Crystal, Symmetry, Case, Theory, Remark, Result
Ba2MnHgS4, P4/mmm, under +4.5% shear between [100] and [001], PET-OMat-S (machine-learned potential), -, energy relative to the unstrained structure 0.098 meV atom⁻¹; shear stress 0.151 GPa
HfTa2NbC4, Cmmm, -1.5% uniaxial strain along [100], PET-OMat-S (machine-learned potential), -, energy relative to the unstrained structure 3.264 meV atom⁻¹; uniaxial stress σ (positive in tension) -6.151 GPa
cubic perovskite RbZnF3, -, "biaxial ε_∥ = +0.5%, (111) plane", SevenNet-l3i5 (machine-learned potential), -, energy relative to the unstrained structure 0.289 meV atom⁻¹; average of the two in-plane principal stresses (tension taken as positive) 0.627 GPa
antifluorite Li2Te, -, uniaxial strain ∥ [001]: -3%, PET-OMAD-S (machine-learned potential), -, energy relative to the unstrained structure 2.035 meV atom⁻¹; uniaxial stress σ (positive in tension) -1.016 GPa
cubic perovskite LaAlO3, -, uniaxial strain ∥ [001]: -2%, PET-OMat-S (machine-learned potential), -, energy relative to the unstrained structure 3.772 meV atom⁻¹; uniaxial stress σ (positive in tension) -5.521 GPa
RbCdSb, P4/nmm, +2.4% biaxial strain in the (001) plane, rSCAN, doubtful, energy relative to the unstrained structure 5.304 meV atom⁻¹
SnSi3, Fmm2, under +5.4% shear between [100] and [001], GFN1-xTB (tight binding), -, energy relative to the unstrained structure 5.808 meV atom⁻¹; shear stress 1.357 GPa
Y2GaVO7, Cm, uniaxial strain ∥ [010]: -2.25%, SevenNet-l3i5 (machine-learned potential), -, energy relative to the unstrained structure 1.586 meV atom⁻¹; uniaxial stress σ (positive in tension) -1.485 GPa
In2GaAl2Sb5, Cm, "biaxial ε_∥ = -3%, (001) plane", PET-MAD-S 1.6 (machine-learned potential), -, energy relative to the unstrained structure 13.83 meV atom⁻¹; average of the two in-plane principal stresses (tension taken as positive) -2.432 GPa
InGaAlAs3, P3m1, under +3.6% shear between [0001] and [11-20], DFT-PBEsol, -, energy relative to the unstrained structure 3.064 meV atom⁻¹; shear stress 1.111 GPa
MnFe3, P4/mmm, +1% biaxial strain in the (110) plane, MEAM (force field), -, energy relative to the unstrained structure 1.618 meV atom⁻¹; average of the two in-plane principal stresses (tension taken as positive) 2.188 GPa
CoNi3Si8, R-3m, +3.38% shear strain between [1-100] and [11-20], SevenNet-0 (machine-learned potential), -, energy relative to the unstrained structure 1.133 meV atom⁻¹; shear stress 0.824 GPa